1. amorphous In-Zn oxide (In:Zn = 1:5), Zn atom (bonded to 4 O; 3.26 Å from the defect) at interstitial H (charge +1; as a hydroxyl; nearest metals Zn at 2.4 Å, Zn at 2.6 Å, Zn at 2.6 Å, Zn at 2.8 Å and Zn at 2.9 Å): LAK on r2SCAN geometries (remark: such values missed their lab check; a learned potential made the glass; includes a lasting rearrangement of the glass) ⁶⁷Zn quadrupolar coupling constant C_Q 24.5 MHz
2. reaction CH2CH* → C2H2* + H* on Al-terminated D023-ZrAl3(110): RPBE//rev-vdW-DF2 (remark: not checked against measurements) reaction energy E_rxn, non-interacting separate adsorbates 0.09 eV
3. wurtzite AlN with Zr on 6.25% of the cation sites and compensating vacancies on 2.08% of the cation sites, (0001) film at +1% biaxial strain, one quasi-random Al44Zr3N48 cell, uniform polarization reversal through the layered hexagonal structure: DFT (LDA) (remark: not checked against measurements) switching barrier E_b 230.1 meV per formula unit, energy of the switched state referenced to the as-built state, dopants staying on the same sites 0.1 meV per formula unit, spontaneous polarization P_s (half the switched charge along c) 120.3 μC/cm²
4. O-site-doped In2O3 (Ia-3) with [I]/([I] + [O]) = 2.08% (9.5×10²⁰ cm⁻³), periodic array of neutral dopants, at the undoped r2SCAN lattice, no spin-orbit coupling: DFT (r2SCAN) (remark: not checked against measurements) electron Fermi energy (E_F − E_c) with the donors replaced by host atoms and their electrons compensated by jellium 1.212 eV
5. initially bare Rh(111), after adsorbing 8.0 N per nm², reaction N(g) → N(surface), 0.75 nm² cell: RPBE//r2SCAN+rVV10 (remark: r2SCAN+rVV10 missed its lab check; r2SCAN+rVV10's magnetism here may be an artefact) average ΔE of reaction over the coverage range from zero to the present coverage -4.62 eV
6. the aqueous cleavage of the In-O bond of In(OH)2(H2O)-OSn(OH)3 (a cluster model of an oxide of In, Ga, Zn or Sn, such as IGZO or ITO) by H3PO4, 3 further explicit waters, etchant at 1 mol/L, a path on which the metal first binds the new group: ωB97M-V/SMD//B3LYP-D4 (remark: this method missed its lab check; the metal has fewer neighbors than in many solids, so may react far more easily than its film; the metal may hold too few waters; ωB97M-V's barriers on metals are below measured ones; forms with a further bridge, which can be much lower, were left out) ΔE‡_elec(gas) contribution to ΔG‡ (25 °C) -136.4 kJ/mol, ZPE part of the Gibbs barrier (25 °C) -4.0 kJ/mol, thermal correction to ΔH‡ at 25 °C (ZPE not included) -1.8 kJ/mol, −TΔS contribution to ΔG‡ at 25 °C 2.7 kJ/mol
7. (101) surface of α-cristobalite SiO2 with a single-silanol density of 4.9 nm⁻², etch step (*O)SiF(CH3)2 + HF(g) + NH3(g) → *OH + NH3(g) + SiF2(CH3)2(g) (HF breaking the last Si-O back bond, with NH3 as the proton's relay), 1.63 nm² cell: RPBE//r2SCAN+rVV10 (remark: not checked against measurements; a proton is already shared or passed in the adsorbed state) coadsorption energy E_coads of both reactant molecules (negative = bound) -0.97 eV
8. nitrogen in-diffusion at the stepped Ir(211) surface, the most weakly bound atom of an adsorbed layer of 9.6 N atoms/nm² (7 per cell), with the others left on the surface, from its most stable site on the surface to that up to 2.15 Å deep: rev-vdW-DF2 (remark: not checked against measurements; metastable, as a structure with two adatoms bonded lies lower) energy barrier for the entire pathway, neglecting zero-point vibrational energy 1.57 eV, ZPE-corrected barrier minus uncorrected barrier -0.02 eV, pre-exp. factor (300 °C) 7.2e+12 s⁻¹
9. (101)[010] symmetric tilt grain boundary in C11b MoSi2, pulled along its normal at 0 K with the lateral lattice held, 30-site bicrystal 3.2 Å across at its narrowest with boundaries 15 Å apart, 450 eV cutoff, strain counted from the clean bicrystal's length, tension positive: DFT (r2SCAN) (remark: not fully relaxed) σ_n at ε = 17.25% 26.7 GPa, σ_n at ε = 18% 28.0 GPa
10. LuAlSi [Cmcm, No. 63], averaged over orientations, single crystal with fully diffuse surfaces: r2SCAN+SOC + a Boltzmann size-effect model (remark: not checked against measurements; its bulk resistivity comes from a calculation that missed its lab check) 295 K resistivity of a square nanowire, 5 nm × 5 nm cross-section 61.3 micro-ohm cm, 295 K resistivity of a square nanowire, 10 nm × 10 nm cross-section 39.0 micro-ohm cm, 295 K resistivity of a square nanowire, 20 nm × 20 nm cross-section 27.6 micro-ohm cm, 295 K resistivity of a square nanowire, 50 nm × 50 nm cross-section 20.9 micro-ohm cm
11. amorphous Ga-Zn-O with Ga:Zn = 2:1, O atom (bonded to 2 Ga and 1 Zn; 3.21 Å from the defect) at interstitial H (charge +1; as a hydroxyl; nearest metals Ga at 2.4 Å, Ga at 2.4 Å, Ga at 2.6 Å, Ga at 2.9 Å and Ga at 2.9 Å): DFT (r2SCAN) (remark: such values missed their lab check; a learned potential made the glass; includes a lasting rearrangement of the glass) oxygen-17 quadrupolar coupling C_Q 5.64 MHz, quadrupolar asymmetry parameter η_Q 0.57
12. near-interfacial As vacancy in the Al2O3/InAs(001) heterostructure (In-terminated substrate), 5.1 Å into the InAs from interface 1, the upper cation-terminated (001) face of InAs against Al2O3, at a site bonded to 4 In: HISS (remark: one site in one model; the same calculation in HSE06 missed its lab check) U_eff (q = 0) -0.18 eV, U_eff (q = -1) 0.59 eV
13. pristine Co(0001), surface Co atom (bonded to 9 Co, and to O of the adsorbate; 0.2 Å above the adsorbate-free surface's top heavy atom) beside intact adsorbed MeSO3H, coverage 1.19 per nm²: RPBE ΔSCF on r2SCAN+rVV10 geometries (remark: its lab check passed, but had no case like this; its calibration, in a metal, may not carry over; at best metastable, as a reacted form is lower; about the mean of a spin-split line) Co 2p3/2 core-level binding energy (CLBE, Fermi-level reference, aligned to one measured peak) 778.13 eV
14. chlorine-passivated Si0.5Ge0.5(100)-2×1 surface with a single Cl bonded to every dimer atom, etch step (*Si)2SiCl2 + HCl(g) → (*Si)SiCl3 + *SiH (HCl breaking the Si-Si back bond; once the site has reacted with 1 Cl2), at the Si that starts bonded to Cl at 2.04, Cl at 2.06, Si at 2.33 and Si at 2.33 Å, whose 2.33 Å bond breaks, 1.22 nm² cell: RPBE//r2SCAN+rVV10 (remark: not checked against measurements; includes the strain of a crowded layer; one random arrangement of the alloy) reactant adsorption energy (negative if bound) 0.08 eV, ΔE (separated reactants → product) 0.22 eV, relative energy of the product at the best site found (separated reactants as zero) -0.14 eV
15. a-InGaZnO (In:Ga:Zn = 10:1:1), O atom (neighbours Ga at 1.84 Å (which has 4 O), In at 2.02 Å (6 O), In at 2.10 Å (6 O); 2.98 Å from the defect) at an O vacancy (charge 0; the missing O was bonded to 2 Ga and 1 Zn; nearest metals Ga at 1.5 Å, Ga at 1.7 Å, Zn at 2.1 Å, Ga at 3.2 Å and In at 3.5 Å): HSE06 on r2SCAN geometries (remark: such values missed their lab check; a learned potential made the glass; it may ionize in a larger cell) oxygen-17 quadrupolar coupling C_Q 5.40 MHz, quadrupolar asymmetry parameter η_Q 0.65
16. hydroxylated α-Al2O3(1-102), with 4.1 terminal OH and 4.1 bridging OH per nm², surface O atom (bonded to 2 H and Al; accepting an H bond from O, donating an H bond to O; 0.2 Å above the adsorbate-free surface's top heavy atom) beside reacted HBr (split into Br (on Al) and H (on O)), coverage 0.82 per nm²: r2SCAN ΔSCF on r2SCAN+rVV10 geometries (remark: its lab check passed, but had no case like this; other products may be lower) O 1s binding energy (referenced to the vacuum level of the adsorbate-free surface, calibrated to one measured line) 538.93 eV, binding energy offset of the oxygen 1s photoemission peak from the substrate's own peak 3.11 eV, initial-state contribution to the O 1s core-level shift relative to the substrate peak 1.92 eV, relaxation contribution to the O 1s chemical shift with respect to the substrate peak 1.19 eV